First-principles data

According to SevenNet-l3i5 (machine-learned potential), KRb2BiF6 [#146] (remark: doubtful: the cell and its end members may not have kept one structure) has a Rb3BiF6–K3BiF6 mixing energy (R3 endmembers as reference) of 0.934 meV per atom.